Computed values

* Laves phase RbBi2: G₀W₀@r2SCAN quasiparticle band narrowing at the Fermi energy (G₀W₀ on top of r²SCAN) 2 %, G0W0 occupied bandwidth (r2SCAN starting point) 5.19 eV, quasiparticle renormalization factor Z at EF from G₀W₀ on top of r²SCAN 0.721
* Li2CN2 (I4/mmm): r²SCAN computed band gap 4.05 eV
* CrSnSbO6 (P4_2nm, No. 102): r2SCAN+U maximum on-site magnetic moment 2.45 Bohr magnetons, μ_0M_s 0.00 T, energy gain of the FM state over the most stable alternative spin configuration -1 meV per magnetic atom
* ZrAl4C4 (P-3m1, No. 164): r²SCAN degree of cancellation of the positive thermal expansivity contribution by negative-γ phonon modes at T = 300 K (r2SCAN meta-GGA) 0.00 %, r2SCAN full-QHA average linear CTE at 300 K 5.9 10⁻⁶/K
* DyHg6 (P4/mmm, No. 123), (102) surface: r²SCAN surface energy per unit area 0.55 J/m^2
* NaCo2(SeO4)2(OH)·H2O (Cm): r2SCAN+U computed minimum direct energy gap 3.03 eV, computed electronic band gap Eg with SOC included 3.03 eV
* CdSnSe (Cmme): r2SCAN+rVV10, from the optical spectrum plasma frequency of the Drude term 4.21 eV
* NiTaO3 (P-1, No. 2): Boltzmann equation in r2SCAN+U r2SCAN+U coherence fraction κC/(κP + κC) at 300 K 2.69 %, mode-averaged phonon linewidth normalized by frequency at 300 K in r2SCAN with a Hubbard U correction 2.0 %